DFT results

a mean-field microkinetic model on r2SCAN+rVV10//rev-vdW-DF2 (worse than guessing on published processes) run on thermal ALD of Ru on Ru(0001) from Ru(PhEt)(chd), then O2, then CH3OH, doses: 10 Pa for 2 s then 100 Pa for 10 s then 100 Pa for 10 s, with 5 s purges, PhEt: ethylbenzene, chd: 1,3-cyclohexadiene (remark: this model missed its lab check; the model has no sink for the precursor's carbon, so any that stays limits growth; self-limited growth) finished: net growth per cycle of ruthenium at a deposition temperature of 200 °C = 2.1 atoms/nm², net growth per cycle of ruthenium at a deposition temperature of 300 °C = 2.3 atoms/nm², net growth per cycle of ruthenium at a deposition temperature of 400 °C = 1.1 atoms/nm²
rev-vdW-DF2 run on CH2CHI(ads) on Ir(111) (remark: this method missed its lab check on binding energies; some starts fell apart, so it may be short-lived) finished: harmonic Gibbs free energy of adsorption at 10 Pa and 200 °C = -0.50 eV, harmonic Gibbs free energy of adsorption at 10 Pa and 300 °C = -0.22 eV, harmonic Gibbs free energy of adsorption at 10 Pa and 400 °C = 0.05 eV
binary-encounter-Bethe (BEB) theory on Hartree-Fock orbitals with an ωB97M-V threshold run on gaseous Al(SiH3)2, name: bis(silyl)aluminium (remark: not checked against measurements) finished: σ_ion (total, electron impact, 50 eV) = 13.2 Å², σ_ion (total, electron impact, 70 eV) = 12.8 Å², σ_ion (total, electron impact, 100 eV) = 11.6 Å², σ_ion (total, electron impact, 200 eV) = 8.31 Å², σ_ion (total, electron impact, 500 eV) = 4.50 Å², σ_ion (total, electron impact, 1000 eV) = 2.64 Å²
LAK on r2SCAN geometries run on low-density amorphous structure of InGaZnO4 at 5.24 grams per cubic centimetre, Zn atom (neighbours O at 1.88, 1.90 and 1.91 Å; nearest metal Zn at 2.79 Å; 2.65 Å from the defect) at an O vacancy (charge +2; the missing O was bonded to 1 In, 1 Ga and 1 Zn; nearest metals In at 2.2 Å, Zn at 2.7 Å, Ga at 2.8 Å, Zn at 3.0 Å and Zn at 3.2 Å) (remark: such values missed their lab check; a learned potential made the glass) finished: nuclear quadrupole coupling constant C_Q of ⁶⁷Zn = 49.8 MHz, asymmetry parameter η of the electric field gradient tensor = 0.19